Computed values

With PET-OMat-S (machine-learned potential), we obtain for Fe₂Mn₂Ni₃Pd in P4mm (+1.5% [001] uniaxial strain, lateral dimensions fixed) a strain energy per atom of 1.937 meV atom⁻¹ and a uniaxial normal stress (compression negative) of 3.250 GPa. With PET-OMat-S (machine-learned potential), we obtain for AlCoRuTa in P4mm an elastic stiffness c44 of 85.92 GPa, a νH of 0.317, a polycrystalline longitudinal elastic wave velocity vl of 5.348 km/s, a polycrystalline shear wave velocity of 2.766 km/s and an elastic Debye temperature θD of 381.8 K. Calculations on α-zirconium in P6₃/mmc with PBE yield a N(E) within ~0.2 eV of EF of 1.028 states/eV per atom, an avg. Fermi velocity vF of 3.255 10⁵ m/s, a ħω_p (directional average) of 3.937 eV, a ħω_p,ab of 3.808 eV, an intraband plasma energy for polarisation parallel to the c axis of 4.183 eV and a ρ0λ averaged over transport directions of 13.84 10⁻¹⁶ Ω m². With MACE-MPA-0 (machine-learned potential), we obtain for Al2AsSb in R3m (-4.5% uniaxial strain along [0001]) a lowest ω_opt(Γ) (< 0 if imaginary) of 54.70 1/cm. Calculations on Ag₆CS in P6̄m2 (at the lattice parameters of Ag₆CSe) with PBE yield a N(E) within ~0.2 eV of EF of 0.298 states/eV per atom. With MACE-MPA-0 (machine-learned potential), we obtain for CSiTi₂ in Pmm2 (remark: without LO-TO splitting) a top zone-centre optical mode of 434 1/cm. Calculations on S₃SeVW in P3m1 with PBE+D3(BJ) yield a lattice constant a of 3.177 Å, a lattice constant c of 12.10 Å, a density ρ of 6.434 g cm⁻³, a nearest-neighbor distance averaged over all atoms of 2.393 Å, a shortest bond length from S to its first coordination sphere of 2.323 Å and a d_max from S to its first coordination shell of 2.413 Å. With PBE, we obtain for Ta2AsP in Imm2 a calculated bandgap energy of 0.00 eV. With r2SCAN, we obtain for Hf₃O₈Zr in P4/mmm a formation enthalpy of -3.71 eV per atom. Calculations on Co₂OS in P6̄m2 (P = 10 GPa) with CHGNet 0.3.0 (machine-learned potential) yield a volume of 10.6 Å³/atom. Calculations on L12 LaPb₃ in Pm3̄m (+2% equibiaxial strain in (001), other strain components zero) with PBEsol (remark: doubtful) yield an avg. Fermi velocity vF of 5.078 10⁵ m/s. Calculations on thulium nickel borocarbide in I4/mmm with PBE yield a N(E) within ~0.2 eV of EF of 1.359 states/eV per atom, a degree of spin polarisation around EF of -78.14 % and a maximum local spin moment of 1.422 Bohr magnetons. Calculations on gallium nitride with GW (G0W0 from PBE) yield a calculated bandgap energy of 2.93 eV. Experiment gives it a band gap of 3.39 eV (2H, 300 K). With LDA, we obtain for Rb2SrPbBr6 in P21/c (-1.2% uniaxial strain along [100]) an electron band mass of 0.37 m0. Calculations on CdO₆Sn₅ in P4mm with r²SCAN+D3(BJ) yield a calculated bandgap energy of 0.00 eV. With PET-OMat-S (machine-learned potential), we obtain for CoMnNiPd in Pmmm (-1% (100) biaxial strain) a volume of 12.4 Å³/atom.